First-principles data

1. Sb4Se3S3 [P2/m], atomically thin sheet, 1 layer: PBEsol+D3(BJ) VBM depth below vacuum 5.58 eV
2. Ga3Al2As4Sb [Cm], P_As defect (site 2 of 4), 1 in 12: DFT (PBE) calculated HOMO-LUMO gap 0.000 eV
3. rock-salt YSb [Fm-3m], (001) surface, 6.1 Å film: revPBE (remark: doubtful: it includes the strain energy of another functional's geometry) E_surf 0.46 J/m2
4. MgZnTe2 (magnesium zinc telluride) [R3m]: DFT (PBEsol) cell volume per atom 30.6 Å³ per atom
5. Nb3CN2 [P-6m2], neutral N-on-C antisite, 24-atom cell, from the pure elements: SCAN (remark: doubtful: it includes the strain energy of another functional's geometry) formation enthalpy -2.17 eV
6. TiCoSi [Pnma], (010) surface, 7.3 Å film: DFT (PBEsol) E_surf 2.88 J/m2
7. rock-salt TiC [Fm-3m]: DFT (PBEsol) electronic density of states near the Fermi level (within about 0.2 eV) 0.149 states/eV per atom, mean carrier speed at the Fermi energy 5.596 10⁵ m/s
8. quartz (silica) [P3221], H_O defect, 1 in 18: r2SCAN meta-GGA net μ_spin per cell 1 μB, largest atomic spin magnetic moment 0.101 μB
9. InGaSe2 (indium gallium selenide) [Cm], atomically thin sheet, 1 layer: PBE+D3(BJ) average nearest-neighbour interatomic distance 2.573 Å, height difference Δz between the highest and lowest atoms 5.133 Å, a-axis length 3.894 Å, lattice constant b 6.737 Å
10. HfVO4 [P21], neutral Li interstitial, 24-atom cell: r2SCAN meta-GGA largest host-atom relaxation distance 0.106 Å
11. HfSnO4 [I41md]: r2SCAN meta-GGA calculated E_g 3.03 eV
12. SrAuAs (strontium gold arsenide) [Cmcm], under +3% of biaxial strain in the (10-10) plane (on the ordered crystal's own axes): DFT (PBE) a-axis length 4.660 Å, lattice constant b 7.706 Å, lattice constant c 8.864 Å
13. FeCoB2 [Pmc21], (010) surface, 11.8 Å film: DFT-LDA electronic density of states near the Fermi level (within about 0.2 eV) 0.841 states/eV per atom, electron spin polarization in an energy window around E_F -37.33 %, largest atomic spin magnetic moment 1.993 μB
14. CuAl3 intermetallic [Pm-3m]: PET-OMat-S (machine-learned potential) enthalpy of formation -0.03 eV atom⁻¹
15. Sn2GeC [P-4m2]: DFT (PBEsol) cell volume per atom 21.8 Å³ per atom
16. Cd2SSe (11-20) surface [P3m1], 6.3 Å film: DFT-LDA calculated E_g 1.83 eV